DFT results

- intermetallic VW3 in Fm-3m, #225: r2SCAN surface energy of the lowest termination of the easiest face 3.34 J/m², work function of the lowest termination of the easiest face 4.70 eV